When the etch step (*Si)GeCl3 → *SiCl + GeCl2(g) (GeCl2 leaving; once the site has reacted with 2 HCl) on (2×1)-reconstructed Si<sub>0.5</sub>Ge<sub>0.5</sub>(100) surface with each dimer atom terminated by one chlorine atom (before its 2.15 and 2.43 Å bonds break, the reacting Ge has bonded neighbors Cl at 2.15, 2.15, 2.15 Å and Si at 2.43 Å, simulation cell area 1.22 nm²) is calculated with HSE06-D3(BJ)//r2SCAN+rVV10 with a ωB97M-V cluster correction (remark: r2SCAN+rVV10 missed its lab check on desorption; includes the strain of a crowded layer; may include the relief of strain in an etched pit; one random arrangement of the alloy), the energy of reaction to form the isolated products is 0.15 eV and the desorption energy of the gas-phase product is 0.46 eV. We ran PBEsol ΔSCF on r2SCAN+rVV10 geometries on a surface Zn atom (bonded to 3 O, and to O of the adsorbate; 1.2 Å below the adsorbate-free surface's top heavy atom) beside the adsorbed product of the step O-Sn(NMe2)3* + H2O → O-Sn(NMe2)2(OH)* + HNMe2 (earlier: Sn(NMe2)4 binds at O-H and loses NMe2 as HNMe2) on hydroxylated (0001) slab of wurtzite ZnO (bridging OH: 5.6 nm⁻²) (0.92 nm⁻² coverage) (remark: its lab check passed, but had no case like this; the slab has an unscreened polarization field; the slab's own field lowers the top's lines by roughly 0.2 eV against the substrate's; its calibration, in a metal, may not carry over; the product may have lower forms) and found that its Zn 2p3/2 binding energy (referenced to the vacuum level of the adsorbate-free surface, calibrated to one measured line) is 1024.10 eV. We ran rev-vdW-DF2 on an ordered monolayer of the thiol C6HF5S (R-SH → RS* + H*, R = pentafluorophenyl, H* on a surface anion) on clean AlN(10-10) surface (areal density 3.24 nm⁻², 2-molecule supercell) (remark: this kind of calculation missed its lab check; such changes were mostly too negative) and found that its change in work function after coating, taken as the vacuum-level step with band bending neglected is 0.59 eV. When the reaction Ru(CH2CHCHCH2)(PhEt)* → Ru(CH2CHCHCH)(PhEt)* + H* on Ru(0001) (PhEt: ethylbenzene) is calculated with optB88-vdW//rev-vdW-DF2 (remark: the same calculation in rev-vdW-DF2 missed its lab check; a bond is so stretched that an adsorbate may be little more than its pieces), the activation energy from the adsorbed reactant is 0.56 eV. We ran PBEsol on a single Sb adatom on one-layer WSe<sub>2</sub> (remark: not checked against measurements; a closer site of lower spin may have been missed) and found that its adsorption energy relative to the free atom (negative = bound) is -0.240 eV. When an O atom (bonded to 3 In; 3.05 Å from the defect) at an O vacancy holding one H (charge +1; as H on metal; the missing O was bonded to 4 In; nearest metals In at 2.0 Å, In at 2.1 Å, In at 2.2 Å, In at 2.9 Å and In at 3.5 Å) in am-In<sub>2</sub>O<sub>3</sub> is calculated with r2SCAN (remark: not checked against measurements; a learned potential made the glass; without the cell's charged background, about 0.2 eV higher per unit of positive charge; with the core hole its sign may differ), the initial-state contribution to the O 1s binding energy shift from the average over O atoms in the defect-free film is -0.24 eV and the initial-state O 1s core-level shift (CLS) from the same atom's binding energy in the pristine structure is -0.06 eV. When the reaction Sc(N(CH3)2)3* → Sc(CH3NCH2)(N(CH3)2)2* + H* on Al/Sc-terminated Al3Sc(111) precovered with 10.3 Sc per nm² (in-plane cell area 2.03 nm²) is calculated with rev-vdW-DF2 (remark: this method missed its lab check on clean surfaces' barriers; the program warned about an electronic state), the activation energy from the adsorbed reactant is 0.43 eV, the E<sub>TS</sub> − E(gas-phase reactant) is -4.12 eV and the ΔE<sub>TS</sub> relative to the clean surface (gas-phase reference for both) is -2.11 eV. We ran G0W0@ωB97X-D3(BJ)//ωB97X-D3(BJ) on gaseous Nb(NMe2)4 (name: tetrakis(dimethylamido)niobium) (remark: not checked against measurements) and found that its ionization energy of occupied level 7, counted from the highest, degenerate levels grouped is 12.7 eV, its ionization energy of occupied level 8, counted from the highest, degenerate levels grouped is 13.5 eV, its ionization energy of occupied level 9, counted from the highest, degenerate levels grouped is 14.6 eV, its ionization energy of occupied level 10, counted from the highest, degenerate levels grouped is 14.9 eV, its ionization energy of occupied level 11, counted from the highest, degenerate levels grouped is 15.0 eV and its ionization energy of occupied level 12, counted from the highest, degenerate levels grouped is 15.2 eV. We ran rev-vdW-DF2 on atomic C adsorbed on Rh(211) precovered with 9.4 CO per nm² (1.07 nm² cell) and found that its q<sub>ads</sub> (Bader) is -0.51 e, its ΔΦ (after minus before adsorption) is -0.05 eV and its harmonic ν<sub>max</sub> of the adsorbate is 639 cm^-1. We ran B3LYP-D4/C-PCM on the third TS in the Ga-N bond-breaking reaction between HF<sub>2</sub>⁻(aq) and the GaN model cluster GaCl<sub>2</sub>(H<sub>2</sub>O)-NHGa(OH)<sub>2</sub>(H<sub>2</sub>O) (3 further explicit waters, etchant at 1 mol/L, a path on which the metal first binds the new group; at this point: Ga-N breaks) and found that its Ga–N distance to the leaving group is 3.281 Å and its imag. freq. (abs. value) is 52 cm^-1. We ran r2SCAN on F on N's site next to interstitial H in wurtzite GaN (space group P63mc) (net spin 0 μB at charge +3 and 1 μB at charge +2) (remark: one charge is never the lowest (negative U); the pair isn't bound at some charges; one vibration describes it poorly; from an extrapolated curve; such values missed their lab check) and found that its S (q = +2, from the q = +3 geometry) is 31. We ran HISS on an O vacancy with added NH near the interface of amorphous Al2O3 on ZnO(11-20) (0.5 Å deep in a-Al<sub>2</sub>O<sub>3</sub>, measured from interface 1) (remark: one site in one model; a lower structure may be missing; not checked against measurements) and found that its binding energy of NH (positive for bound) referenced to the free NH radical, E<sub>F</sub> at the conduction-band minimum of ZnO is 4.84 eV.